{"formula": "GaN", "case": "Ga(N), overall spin moment 2 μB when the defect charge is +2, 3 μB when it is +1", "xc": "HSE06", "remark": "such values missed their lab check", "structural relaxation energy of the q = +2 state from the atomic positions of the q = +1 state [eV]": 0.61, "SHR in charge state +2, from the geometry of charge state +1": 24, "effective phonon energy ħΩ in charge state +2, along the +2/+1 configuration coordinate [meV]": 21, "structural relaxation energy of the q = +1 state from the atomic positions of the q = +2 state [eV]": 0.80, "SHR in charge state +1, from the geometry of charge state +2": 25, "effective phonon energy ħΩ in charge state +1, along the +2/+1 configuration coordinate [meV]": 28}
{"formula": "β-Si3N4", "sg": "P63/m", "case": "interstitial Ti, net spin 2 μB at charge 0 and 1 μB at charge -1, in a metastable form at charge -1", "xc": "HSE06", "remark": "one charge is never the lowest (negative U); such values missed their lab check", "structural relaxation energy of the q = 0 state from the atomic positions of the q = -1 state [eV]": 0.60, "SHR in charge state 0, from the geometry of charge state -1": 9.2, "effective phonon energy ħΩ in charge state 0, along the 0/-1 configuration coordinate [meV]": 51, "structural relaxation energy of the q = -1 state from the atomic positions of the q = 0 state [eV]": 0.53, "SHR in charge state -1, from the geometry of charge state 0": 8.5, "effective phonon energy ħΩ in charge state -1, along the 0/-1 configuration coordinate [meV]": 46}
{"formula": "monoclinic HfO2", "sg": "P21/c", "case": "N on O's site next to interstitial H, on the O site with 3 Hf neighbours at a mean 2.08 Å, net spin 1 μB at charge +3 and 0 μB at charge +2, in a metastable form at charge +3", "xc": "r²SCAN", "remark": "it has rearranged away from the named sites; one charge is never the lowest (negative U); the pair isn't bound at some charges; one charge would lose its carrier to a band; from an extrapolated curve; such values missed their lab check", "structural relaxation energy of the q = +3 state from the atomic positions of the q = +2 state [eV]": 0.92, "SHR in charge state +3, from the geometry of charge state +2": 22}
{"formula": "4H-SiC", "sg": "P6₃mc", "case": "Siᵢ, total spin moment of 0 μB in the +4 charge state and 1 μB in the +3 charge state, with a metastable structure in the +4 charge state", "xc": "DD-r²SCAN", "remark": "one charge is never the lowest (negative U); an unsure charge correction; such values missed their lab check", "structural relaxation energy of the q = +4 state from the atomic positions of the q = +3 state [eV]": 0.35, "SHR in charge state +4, from the geometry of charge state +3": 6.7, "effective phonon energy ħΩ in charge state +4, along the +4/+3 configuration coordinate [meV]": 44, "structural relaxation energy of the q = +3 state from the atomic positions of the q = +4 state [eV]": 0.39, "SHR in charge state +3, from the geometry of charge state +4": 7.0, "effective phonon energy ħΩ in charge state +3, along the +4/+3 configuration coordinate [meV]": 49}
{"formula": "Si", "case": "Tl(Si), overall spin moment 1 μB when the defect charge is 0, 0 μB when it is -1", "xc": "HSE06", "remark": "from an extrapolated curve; such values missed their lab check", "structural relaxation energy of the q = 0 state from the atomic positions of the q = -1 state [eV]": 0.06, "SHR in charge state 0, from the geometry of charge state -1": 3.5}
{"formula": "alpha-quartz SiO2", "sg": "P3221", "case": "Nb on Si's site, net spin 1 μB at charge 0 and 2 μB at charge -1", "xc": "HISS", "remark": "such values missed their lab check", "structural relaxation energy of the q = 0 state from the atomic positions of the q = -1 state [eV]": 1.38, "SHR in charge state 0, from the geometry of charge state -1": 34, "effective phonon energy ħΩ in charge state 0, along the 0/-1 configuration coordinate [meV]": 33, "structural relaxation energy of the q = -1 state from the atomic positions of the q = 0 state [eV]": 1.33, "SHR in charge state -1, from the geometry of charge state 0": 32, "effective phonon energy ħΩ in charge state -1, along the 0/-1 configuration coordinate [meV]": 34}